Relaxed structures from a DFT study of Mg at the coincidence interface of Ru(0001) with O-terminated α-quartz SiO2(0001)

They can include metastable forms and reference structures, such as a clean host or a free molecule. Learned potentials proposed many of the starting structures, and made any amorphous part.

A slab (MgO48Ru91Si20), relaxed in r2SCAN with the first 25 atoms held:
160
Lattice="9.4652 2.342 0 -6.7608 7.0261 0 0 0 37.14" pbc="T T F"
Si 2.09 1.326 15.209
Si 6.592 3.058 15.228
Si 3.557 6.033 15.206
Si -1.089 5.077 15.303
O 6.552 4.449 16.041
O 3.452 4.636 15.992
O 1.813 2.608 16.143
O -4.709 7.048 16.205
O 6.249 1.89 16.342
O -1.665 6.231 16.326
O 3.222 7.204 16.305
O -0.812 3.856 16.372
Ru -3.401 7.061 17.901
Ru -0.624 2.4 18.028
Ru 2.076 2.408 18.04
Ru 4.856 2.367 17.996
Ru -1.95 4.682 17.99
Ru 0.694 4.678 18.018
Ru 3.458 4.68 17.973
Ru 6.185 4.686 17.969
Ru 2.101 7.044 17.993
Ru -5.979 7.071 17.987
Ru -0.599 7.055 17.959
Ru 4.692 7.06 17.988
Ru 7.449 2.318 18.052
O -1.03 1.629 6.492
O 3.565 2.669 6.598
O -4.171 4.882 6.566
O 0.582 6.056 6.552
O -0.003 7.227 7.493
O -1.491 2.721 7.586
O 3.098 3.804 7.642
O -4.782 6.002 7.556
Si -0.613 1.428 8.042
Si 4.043 2.577 8.142
Si -3.843 4.812 8.147
Si 0.901 6.041 8.137
O 0.887 1.576 8.551
O 5.555 2.835 8.571
O -2.418 5.198 8.747
O 2.343 6.383 8.728
O 8.147 2.681 8.992
O 0.188 5.004 9.148
O 4.934 6.06 9.118
O 3.42 1.505 9.174
Si 6.692 2.539 9.671
Si 1.919 1.337 9.761
Si -1.272 4.865 9.826
Si 3.468 5.969 9.802
O -0.185 8.07 10.27
O -1.435 3.364 10.397
O 3.21 4.477 10.374
O -4.975 6.907 10.44
O 1.647 2.445 10.911
O 6.554 3.59 10.896
O -1.409 5.904 11.065
O 3.398 6.967 11.068
Si 2.361 3.741 11.546
Si -2.2 2.535 11.559
Si -0.806 7.317 11.56
Si -5.543 6.021 11.673
O 1.247 4.705 12.207
O -1.979 8.199 12.215
O 6.138 5.782 12.269
O 2.643 9.062 12.37
O -1.114 2.09 12.663
O 3.361 3.316 12.727
O -4.343 5.784 12.745
O 0.358 7.096 12.664
Si 1.146 5.86 13.338
Si -0.416 0.858 13.431
Si 4.317 2.201 13.367
Si -3.561 4.537 13.432
O 2.601 6.24 13.905
O 0.984 1.334 14.049
O 5.572 2.99 13.991
O -2.13 4.922 14.084
O 3.552 1.375 14.518
O 8.068 2.718 14.623
O 5.039 6.295 14.643
O 0.336 5.394 14.654
Ru -0.611 0.801 20.036
Ru 2.095 0.8 20.028
Ru -1.986 3.145 20.041
Ru 3.448 3.148 20.046
Ru -3.328 5.505 20.005
Ru -0.628 5.506 20.025
Ru 2.084 5.487 20.018
Ru 4.794 5.492 20.02
Ru -1.967 7.826 20.02
Ru 3.419 7.838 20.049
Ru 0.734 3.143 20.063
Ru 6.14 3.169 20.056
Ru 0.732 7.831 20.069
Ru -0.625 2.37 22.184
Ru 2.091 2.371 22.173
Ru 4.784 2.371 22.171
Ru 7.498 2.381 22.186
Ru -1.985 4.717 22.16
Ru 0.738 4.719 22.168
Ru 3.438 4.715 22.176
Ru 6.129 4.725 22.176
Ru 2.083 7.047 22.173
Ru -6.029 7.063 22.178
Ru -3.32 7.057 22.164
Ru -0.623 7.057 22.17
Ru 4.79 7.054 22.166
Ru -0.619 0.812 24.318
Ru 2.086 0.81 24.321
Ru -1.971 3.155 24.318
Ru 0.73 3.156 24.318
Ru 3.437 3.156 24.317
Ru 6.139 3.153 24.323
Ru -3.326 5.497 24.314
Ru -0.622 5.495 24.315
Ru 2.083 5.495 24.322
Ru 4.785 5.499 24.317
Ru -1.972 7.836 24.317
Ru 0.73 7.837 24.321
Ru 3.436 7.835 24.32
Ru -0.623 2.374 26.455
Ru 2.085 2.373 26.451
Ru 4.79 2.375 26.453
Ru 7.492 2.374 26.46
Ru -1.973 4.717 26.455
Ru 0.73 4.717 26.457
Ru 3.437 4.715 26.46
Ru 6.14 4.717 26.45
Ru -6.028 7.06 26.453
Ru -3.325 7.057 26.45
Ru -0.621 7.057 26.457
Ru 2.084 7.058 26.457
Ru 4.789 7.057 26.452
Ru -0.623 0.813 28.592
Ru 2.084 0.813 28.596
Ru 0.734 3.145 28.581
Ru -1.976 3.155 28.593
Ru 3.438 3.156 28.592
Ru 6.141 3.159 28.593
Ru -3.324 5.495 28.593
Ru -0.623 5.496 28.585
Ru 2.085 5.496 28.583
Ru 4.791 5.494 28.592
Ru -1.981 7.842 28.582
Ru 0.733 7.84 28.584
Ru 3.444 7.844 28.582
Ru -0.626 2.375 30.637
Ru 2.089 2.384 30.64
Ru 4.79 2.381 30.637
Ru 7.494 2.358 30.649
Ru -1.956 4.729 30.648
Ru 0.727 4.662 30.641
Ru 6.139 4.715 30.639
Ru -3.322 7.048 30.639
Ru -6.04 7.061 30.639
Ru -0.666 7.088 30.639
Ru 2.133 7.084 30.64
Ru 4.789 7.056 30.638
Ru 3.421 4.726 30.65
Mg 0.735 6.279 32.773
